{"compound": "Ni in place of one Ru atom 0.8 Å below the stepped Ru(10-15) surface", "method": "RPBE on rescaled rev-vdW-DF2 geometries", "remark": "the same calculation in rev-vdW-DF2 missed its lab check on pure metals", "substitution energy (Ni taken from ferromagnetic solid Ni, Ru returned to solid Ru) [eV]": 0.02, "segregation energy (from the like site 3.9 Å deep, negative if this site is favored) [eV]": -0.31}
{"compound": "polar orthorhombic (Pca21) HfO2 with In on 6.25% of the cation sites and compensating vacancies on 1.56% of the O sites", "system": "stress-free, Hf30In2O63 SQS supercell, one configuration", "method": "DFT (PBEsol)", "remark": "not checked against measurements", "mean optical permittivity": 5.10}
{"compound": "ligand-elimination step MoCl* + H* → Mo* + HCl* on Mo(111)", "method": "RPBE//rev-vdW-DF2", "remark": "freeing the products takes more than this barrier; the saddle is mainly another motion than the bond's breaking; a reactant or product has no intact minimum", "activation barrier from the separately adsorbed reactants [eV]": 2.49}
{"compound": "polar orthorhombic (Pca21) ZrO2 with Fe on 6.25% of the cation sites and compensating vacancies on 1.56% of the O sites", "system": "stress-free, one quasi-random Zr30Fe2O63 cell", "method": "r2SCAN+rVV10", "mean static permittivity (at fixed strain)": 26.6, "static permittivity along the long axis a (at fixed strain)": 21.9, "static permittivity along b (at fixed strain)": 27.3, "static permittivity along the polar axis c (at fixed strain)": 30.6}
{"compound": "reaction Ir(hfac)* → Ir* + hfac* on Ir(211)", "system": "hfac: hexafluoroacetylacetonate", "method": "RPBE//rev-vdW-DF2", "remark": "this method puts whole depositions too far uphill", "reaction energy (each species adsorbed separately) [eV]": -0.12}
{"compound": "[CoCl6]³⁻ in aqueous solution", "system": "octahedral, S = 0", "method": "ωB97M-V/SMD//B3LYP-D4 with 12 explicit outer waters", "remark": "a closed shell was kept, though an open one is lower; a species often fell apart among outer waters", "total intrinsic atomic orbital charge on the outer waters [e]": -0.68}
{"compound": "an isolated pair of neutral S and Bi atoms", "system": "lowest electronic state found, classical scattering by the repulsive part of the potential, S striking Bi at rest, by laboratory energy", "method": "scalar-relativistic r2SCAN", "remark": "not checked against measurements", "nuclear stopping cross section (at 115 eV) [eV Å²]": 124, "nuclear stopping cross section (at 346 eV) [eV Å²]": 226, "nuclear stopping cross section (at 1153 eV) [eV Å²]": 401, "nuclear stopping cross section (at 3460 eV) [eV Å²]": 608}
{"compound": "beta-Si3N4", "space_group": "P63/m", "system": "Si on N's site next to a vacancy of N, charge -3, spin 1/2, on the N site with 3 Si at a mean 1.74 Å and the N site with 3 Si at a mean 1.74 Å, about C1 symmetry, nucleus: Si with 2 N at 1.79 to 1.83 Å and 2 Si at 2.18 to 2.34 Å, 2.34 Å from the atom with the most spin", "method": "hybrid DFT (HSE06)", "net spin on the atom (in its Voronoi cell) [electrons]": 0.183, "net s spin on the atom (in its PAW sphere) [electrons]": 0.010, "net p spin on the atom (in its PAW sphere) [electrons]": 0.035, "net d spin on the atom (in its PAW sphere) [electrons]": 0.018}
{"compound": "oxidation of the Si–H bond in the silicon cluster model Si(SiH3)2(OH)–H by peracetic acid in water", "system": "with 3 extra water molecules treated explicitly, 1 mol L⁻¹ etchant, oxidation via a multistep mechanism", "method": "ωB97M-V/SMD//B3LYP-D4", "remark": "this method missed its lab check", "gas-phase electronic part of the Gibbs energy barrier at 25 °C [kJ/mol]": 56.9, "continuum solvation part of the Gibbs energy barrier at 25 °C [kJ/mol]": -10.8, "zero-point part of the Gibbs energy barrier at 25 °C [kJ/mol]": -0.9, "thermal enthalpy part of the Gibbs energy barrier at 25 °C [kJ/mol]": 0.7, "entropic (-TΔS) part of the Gibbs energy barrier at 25 °C [kJ/mol]": 52.0}
{"compound": "a-In–Ga–Zn–O with cation ratio In:Ga:Zn = 2:3:1", "system": "In atom (neighbours O at 2.06, 2.10, 2.16, 2.24, 2.27 and 2.36 Å; nearest metal Ga at 3.15 Å; 5.46 Å from the defect) at an O vacancy (charge +1; the missing O was bonded to 1 In and 2 Ga; nearest metals Ga at 1.7 Å, In at 2.1 Å, Ga at 2.3 Å, Ga at 3.2 Å and Ga at 3.7 Å)", "method": "DFT (r2SCAN)", "remark": "a learned potential made the glass; this form is never the stable one in HSE06", "net s spin on the atom (in its PAW sphere) [electrons]": 0.002, "net p spin on the atom (in its PAW sphere) [electrons]": 0.002, "net d spin on the atom (in its PAW sphere) [electrons]": 0.001}
{"compound": "ZnGaInO4", "space_group": "P2/m, #10", "system": "selenium incorporated on the oxygen sublattice, with an ordered cation distribution, O site with local environment 1 Ga + 3 In, mean neighbour distance 2.15 Å, net spin moment 1 μB when the charge is +3 and 0 μB when it is +2, in a metastable geometry when it is +2", "method": "DFT (r2SCAN)", "remark": "it has rearranged away from the named sites; one charge is never the lowest (negative U); an unsure charge correction; one vibration describes it poorly; one charge would lose its carrier to a band; from an extrapolated curve; such barriers missed their lab check, and real ones can be far lower", "classical capture barrier from the configuration-coordinate curves (electron capture at charge +3) [eV]": 0.09, "Marcus capture barrier (electron capture at charge +3) [eV]": 0.20, "classical capture barrier from the configuration-coordinate curves (hole capture at charge +2) [eV]": 0.52, "Marcus capture barrier (hole capture at charge +2) [eV]": 0.50}
{"compound": "sinoite (Si2N2O)", "system": "silicon vacancy defect, charge +1, spin 1/2, about C1 symmetry, nucleus: N with 3 Si at 1.72 Å, 2.77 Å from the atom with the most spin", "method": "hybrid DFT (HSE06)", "remark": "the state is in doubt", "principal ¹⁴N hyperfine value (smallest in size) [MHz]": -0.72, "principal ¹⁴N hyperfine value (middle in size) [MHz]": -1.03, "principal ¹⁴N hyperfine value (largest in size) [MHz]": 1.37, "core-polarization part of the isotropic ¹⁴N hyperfine coupling [MHz]": -0.67}
{"compound": "polar orthorhombic (Pca21) HfO2 with Sc on 3.12% of the cation sites and Nb on 3.12% of the cation sites", "system": "stress-free, one quasi-random Hf30ScNbO64 cell", "method": "hybrid DFT (HSE06)", "remark": "not checked against measurements", "mean optical permittivity": 4.46}
{"compound": "monoclinic HfO2(001) between Ti3AlC(001) electrodes", "system": "O atom (bonded to 1 Al at 1.87 Å and 2 Hf at 2.02 to 2.21 Å; 1.7 Å into the monoclinic HfO2(001) from the electrode's outer plane) in a stack", "method": "LAK ΔSCF on r2SCAN geometries", "remark": "atoms' shifts narrowly missed their lab check; one small model of the interface; the stack's own moments are left out; the oxide's binding energies are probably too high", "core-level O 1s binding energy (from the Fermi level, calibrated to one measured line) [eV]": 530.95}
{"compound": "polar orthorhombic (Pca21) Hf0.5Zr0.5O2 with Sc on 6.25% of the cation sites, compensating vacancies on 1.56% of the O sites and uncompensated vacancies on 1.56% of the O sites", "system": "stress-free, one quasi-random Hf15Zr15Sc2O62 cell", "method": "r2SCAN+rVV10", "mean Born effective charge of Sc [e]": 3.99, "mean Born effective charge of Hf [e]": 5.24, "mean Born effective charge of Zr [e]": 5.18, "mean Born effective charge of O [e]": -2.65}
{"compound": "w-Al0.75Sc0.25N:Ga with Ga at 8.33% of cation sites", "system": "(0001) film, -1% epitaxial strain, one Al32Sc12Ga4N48 SQS supercell, single-domain state", "method": "DFT (PBEsol)", "remark": "the same calculation in r2SCAN+rVV10 missed its lab check", "piezoelectric constant d33,f of a clamped film (along its normal) [pm/V]": 7.32}
{"compound": "[Co(H2PO4)2(H2O)4](aq)", "system": "octahedral, quartet, ligand bound by 2 phosphoryl O, protonated at phosphoryl O ×4; ligand, in any protonation state: phosphate", "method": "ωB97M-V/SMD//B3LYP-D4 with no outer waters", "HOMO energy [eV]": -10.006, "LUMO energy (may be a diffuse state) [eV]": 0.540, "continuum solvation energy [kJ/mol]": -215.9, "dipole moment [D]": 14.91}
{"compound": "splitting of CCHCHCCCO* into co-products CCHCHCC* and CO* on the (211) face of rhodium", "method": "rev-vdW-DF2", "remark": "not checked against measurements", "reaction energy (each species adsorbed separately) [eV]": -1.16}
{"compound": "acid hydrolysis of the Si–O bond in Si(OH)3-OHf(OH)3 (hafnium silicate cluster model) with H3O⁺ in aqueous solution", "system": "associative pathway, 3 additional explicit waters, etchant concentration 1 mol/L", "method": "PBE0-D3(BJ)/SMD//B3LYP-D4", "remark": "this method missed its lab check; includes the metal's uptake of water; the metal may hold too few waters; forms with a further bridge, which can be much lower, were left out", "Gibbs energy of the reactant complex relative to the separated reactants (25 °C) [kJ/mol]": -46.0, "Gibbs energy of the first transition state relative to the separated reactants (Si-O forms, 25 °C) [kJ/mol]": 30.1, "Gibbs energy of the first intermediate relative to the separated reactants (adduct, 25 °C) [kJ/mol]": 20.5, "Gibbs energy of the second transition state relative to the separated reactants (H transfer, 25 °C) [kJ/mol]": 18.5, "Gibbs energy of the second intermediate relative to the separated reactants (adduct, 25 °C) [kJ/mol]": 9.2, "Gibbs energy of the third transition state relative to the separated reactants (Si-O breaks, 25 °C) [kJ/mol]": 24.4}
{"compound": "the gas-phase reaction Ta(SiMe3)Cl4 → TaCl4 + SiMe3", "method": "r2SCAN-D4//PBE0-D3(BJ)", "remark": "not checked against measurements", "bond dissociation enthalpy at 298 K [kJ/mol]": 187.0}
{"compound": "Si(OEt)4 adsorbed on Ge(100)-(2×1), with one Cl on each dimer atom", "system": "adsorbed without dissociation, 0.78/nm²", "method": "r2SCAN+rVV10", "net Bader charge on the adsorbate [e]": 0.00, "vacuum level shift on adsorption [eV]": -0.14}
{"compound": "amorphous Al2O3 with 7.2 OH/nm²", "system": "reaction [C6H6N]* + HfCl4 → Cl* + [C6H6N]HfCl3 at a full inhibitor layer of aniline (bound by aniline + OH* → C6H6N* + H2O; 4.5 per nm²), supercell area of 1.11 nm²", "method": "rev-vdW-DF2//r2SCAN+rVV10", "remark": "not checked against measurements; one patch of a glass that a learned potential made; the slab has a lower form", "reaction energy (from the separated reactants to the separated products) [eV]": 0.61}
{"compound": "rutile-structured TiO2 with Ti-site Hf substitution (1 in 8 f.u.)", "system": "monodomain Cm phase, (110) film epitaxially constrained to the SnO2 lattice, ideal rutile frame with a ≤ b, fixed strain, T = 0 K", "method": "DFT-LDA", "remark": "the same calculation in r2SCAN+rVV10 missed its lab check; functionals give different space groups; for one orientation of the dopants; the cell is polar, so this may be a frozen ferroelectric's response; undoped rutile TiO2 comes out much too soft", "permittivity between fields of ±1 MV/cm (normal to the film)": 73.2, "polarization induced by 1 MV/cm (normal to the film) [μC/cm²]": 6.39, "energy density stored at 1 MV/cm (normal to the film) [J/cm³]": 2.97}
{"compound": "AlSb", "space_group": "F-43m, #216", "system": "nitrogen incorporated on the antimony sublattice, neutral defects, 1 × 10²⁰ cm⁻³, 300 K, RTA", "method": "PBEsol (partly with r2SCAN force constants) + T-matrix and Boltzmann transport", "remark": "the same calculation in r2SCAN missed its lab check", "phonon frequency (below which 50% of the heat is carried) [THz]": 0.95, "phonon mean free path (below which 50% of the heat is carried) [nm]": 760}